First-principles data

compound, symmetry, system, functional, remark, result
NbZrCN, P4/mmm, -, r2SCAN, -, density of states within about 0.2 eV of the Fermi level 0.350 states/eV per atom; mean Fermi velocity 8.045 10⁵ m/s
vacancy-ordered double perovskite Cs₂SnBr₆, Fm-3m, "selenium substituting for bromine (Se_Br), 16.7% Se doping", revPBE+D3(BJ), -, net spin moment of the cell 1 μB; largest spin moment on one atom 0.478 μB
Ga₃NO₃, P6₃/m, -, PBEsol, -, lattice constant a 8.242 Å; lattice constant c 3.109 Å; density 4.924 g/cm³; mean distance to the nearest neighbour 1.854 Å; shortest distance between two atoms 1.828 Å
GeSi9, Cm, "neutral Si vacancy (site 5 of 9), 30-atom cell, Si-rich", PBE, doubtful: it includes the strain energy of another functional's geometry, formation energy 3.49 eV
Hf₂ZrS₃Se₃, P3m1, "niobium substituting for hafnium (Nb_Hf) (site 2 of 2), 12.5% Nb doping", r²SCAN+D3(BJ), -, net spin moment of the cell 0.997 μB; largest spin moment on one atom 0.657 μB
AuCuSn₂, P-3m1, "(11-20) facet, 6.3 Å slab", PBE, -, work function 4.25 eV
Ru₄AsP, P4mm, -, r2SCAN, -, density of states within about 0.4 eV of the Fermi level 0.968 states/eV per atom
Ge₂SiN₄, I-42d, "neutral germanium-site vacancy (V_Ge), simulation box of 28 atoms", PBE, -, net spin moment of the cell 4 μB; largest spin moment on one atom 0.463 μB